Formula & Symmetry & Case & Method & Remark & Result \\
\hline
RaSn2O5 & C2/c & (100) surface & HSE06, as a correction to r2SCAN & - & IP (HSE06, most stable facet) 4.20 eV; depth of the HSE06 conduction band minimum below the vacuum level 1.26 eV \\
FNOSr$_{3}$ & Pnma & (001) face & HSE06, as a correction to r2SCAN & - & IP (HSE06, most stable facet) 3.12 eV; depth of the HSE06 conduction band minimum below the vacuum level 0.20 eV \\
Ba$_{3}$FN$_{2}$O$_{2}$P & C2/c & (110) face & HSE06, as a correction to r2SCAN & about 1.7 eV less on a face of like energy & IP (HSE06, most stable facet) 4.03 eV; depth of the HSE06 conduction band minimum below the vacuum level -0.20 eV \\
Tl3PS4 & Pnma & (010) surface & HSE06, with the vacuum from r2SCAN+rVV10 & - & IP (HSE06, most stable facet) 5.24 eV \\
Ac$_{3}$LaO$_{9}$ & P$\bar{1}$ & (20$\bar{1}$) face & HSE06, as a correction to r2SCAN & about 0.3 eV less on a face of like energy & IP (HSE06, most stable facet) 6.01 eV; depth of the HSE06 conduction band minimum below the vacuum level 1.07 eV \\
TlErZnS3 & Cmcm & (010) surface & HSE06, with the vacuum from r2SCAN+rVV10 & 4f levels left out & IP (HSE06, most stable facet) 4.94 eV \\
Mo$_{3}$S$_{16}$Se$_{26}$W$_{6}$ & P3 & (0001) face & HSE06, as a correction to r2SCAN+rVV10 & - & IP (HSE06, most stable facet) 5.72 eV; depth of the HSE06 conduction band minimum below the vacuum level 3.79 eV \\
CdLi$_{2}$S$_{4}$Sn & C2 & (001) face & HSE06, as a correction to r2SCAN+rVV10 & - & IP (HSE06, most stable facet) 7.34 eV; depth of the HSE06 conduction band minimum below the vacuum level 4.45 eV \\
AsFGeS$_{3}$ & C2/m & (001) face & HSE06, as a correction to r2SCAN+rVV10 & about 2.6 eV less on a face of like energy & IP (HSE06, most stable facet) 8.24 eV; depth of the HSE06 conduction band minimum below the vacuum level 5.30 eV \\
SSeW & P$\bar{3}$m1 & (0001) face & HSE06, as a correction to r2SCAN+rVV10 & about 0.7 eV less on a face of like energy & IP (HSE06, most stable facet) 5.59 eV; depth of the HSE06 conduction band minimum below the vacuum level 4.20 eV \\
SSiTe & P2$_{1}$/c & (100) face & HSE06, as a correction to r2SCAN+rVV10 & - & IP (HSE06, most stable facet) 5.89 eV; depth of the HSE06 conduction band minimum below the vacuum level 3.39 eV \\
Ba$_{2}$Ge$_{2}$O$_{7}$Sr & I4/mmm & (001) face & HSE06, with the vacuum from r2SCAN & - & IP (HSE06, most stable facet) 3.75 eV; depth of the HSE06 conduction band minimum below the vacuum level 0.58 eV \\
ordered Hg$_{0.25}$Zn$_{2.75}$Ga$_{0.5}$Al$_{0.5}$S$_{4}$Cl & P$\bar{4}$ & (001) face & HSE06, as a correction to r2SCAN+rVV10 & - & IP (HSE06, most stable facet) 8.83 eV; depth of the HSE06 conduction band minimum below the vacuum level 5.95 eV \\
La2O2(CN2) & Cmce & (100) surface & HSE06, with the vacuum from r2SCAN & - & IP (HSE06, most stable facet) 7.13 eV; depth of the HSE06 conduction band minimum below the vacuum level 2.29 eV \\
BBi$_{3}$O$_{9}$Te & P6$_{3}$ & (11$\bar{2}$0) face & HSE06, with the vacuum from r2SCAN & - & IP (HSE06, most stable facet) 6.78 eV; depth of the HSE06 conduction band minimum below the vacuum level 2.76 eV \\
Ba$_{2}$N$_{2}$O$_{2}$W & P2$_{1}$/c & (010) face & HSE06, with the vacuum from r2SCAN & - & IP (HSE06, most stable facet) 3.83 eV; depth of the HSE06 conduction band minimum below the vacuum level -0.29 eV \\
Mg4W3Mo2N10H2 & P63/mmc & (0001) surface & HSE06, as a correction to r2SCAN+rVV10 & - & IP (HSE06, most stable facet) 1.67 eV; depth of the HSE06 conduction band minimum below the vacuum level 0.58 eV \\
Cr$_{2}$O$_{8}$Ti & P$\bar{3}$m1 & (0001) face & HSE06, as a correction to r2SCAN+rVV10 & - & IP (HSE06, most stable facet) 9.43 eV; depth of the HSE06 conduction band minimum below the vacuum level 6.65 eV \\
MoSe$_{6}$TaTlW & P$\bar{6}$ & (0001) face & HSE06, as a correction to r2SCAN+rVV10 & - & IP (HSE06, most stable facet) 3.82 eV; depth of the HSE06 conduction band minimum below the vacuum level 2.54 eV \\
Ba$_{4}$O$_{12}$Sr$_{3}$ & I4/mmm & (001) face & HSE06, as a correction to r2SCAN & from the mean of two faces 0.3 eV apart; the crystal distorts in a learned potential & IP (HSE06, most stable facet) 5.31 eV; depth of the HSE06 conduction band minimum below the vacuum level 1.61 eV \\
ordered Rb$_{0.25}$Na$_{0.5}$Li$_{0.25}$ScO$_{2}$ & P6$_{3}$/mmc & (0001) face & HSE06, as a correction to r2SCAN & - & IP (HSE06, most stable facet) 1.62 eV; depth of the HSE06 conduction band minimum below the vacuum level -3.65 eV \\
Ge2As2S6ClF & P3 & (0001) surface & HSE06, as a correction to r2SCAN+rVV10 & - & IP (HSE06, most stable facet) 6.78 eV; depth of the HSE06 conduction band minimum below the vacuum level 3.43 eV \\
ordered BaHf$_{0.25}$Ti$_{0.75}$O$_{3}$ & I4mm & (310) face & HSE06, as a correction to r2SCAN+rVV10 & from the mean of two faces 0.7 eV apart; a learned potential puts a cut that couldn't be used 0.15 J/m² lower; the crystal distorts in a learned potential & IP (HSE06, most stable facet) 6.25 eV; depth of the HSE06 conduction band minimum below the vacuum level 2.64 eV \\
HfRe2N6 & C2/c & (010) surface & HSE06, as a correction to r2SCAN+rVV10 & a learned potential puts a cut that couldn't be used 0.29 J/m² lower & IP (HSE06, most stable facet) 7.87 eV; depth of the HSE06 conduction band minimum below the vacuum level 6.02 eV \\